Calculated properties

With DFT-r2SCAN, we obtain for an isolated 0.68 nm thick (112) slab of niobium monoarsenide (NbAs) (#109) (6 atomic layers, unlike faces with the top one Nb-terminated, with 3.2 O atoms/nm² adsorbed in an ordered layer on the top face, 300 K, current along [11-1]) (remark: not checked against measurements; magnetic here, unlike the bulk, perhaps spuriously; functionals differ widely on its moments; very sensitive to the Fermi level; for the clean film: gapped, so only thermal carriers conduct and the value is very unsure) a ballistic conductance normalized to the clean-film value in the same crystallographic direction of 0.868.
With DFT-r2SCAN, we obtain for Ag diffusing along the Σ11 (113)[1$\bar{1}$0] STGB of fcc Cu (remark: this method missed its lab check) an activation energy Q for diffusion parallel to [1$\bar{1}$0], incl. any defect formation of 1.35 eV, an activation energy Q for diffusion parallel to [33$\bar{2}$], incl. any defect formation of 1.73 eV, an activation energy in the easiest direction minus the bulk value of -0.45 eV and a lowest grain-boundary diffusion activation energy relative to bulk, including the segregation energy of -0.70 eV.
With r2SCAN molecular dynamics, we obtain for one impact of a neutral 25 eV F atom on clean m-HfO$_{2}$($\bar{1}$11) (incident along the normal, aimed at a point 0.1 Å from the highest Hf atom, on a line that passes 1.69 Å from O at the top and 0.10 Å from Hf 0.9 Å below the top, slab at 0 K, at the moment of the greatest force on the projectile) (remark: the pseudopotentials make the closest collision's repulsion too high; one trajectory, not a mean) a projectile–nearest Hf distance of 1.23 Å and a vertical distance of the projectile below the host's top atom (negative above it) of -0.31 Å.
With r2SCAN+rVV10, we obtain for Ho-doped m-Hf$_{0.5}$Zr$_{0.5}$O$_{2}$ (P21/c), 18.8 cat% Ho, with 4.69% compensating O vacancies (stress-free, one quasi-random Hf13Zr13Ho6O61 cell) an average Bader charge of Ho of 2.20 e, an average Bader charge of Hf of 2.72 e, an average Bader charge of Zr of 2.66 e and an average Bader charge of O of -1.36 e.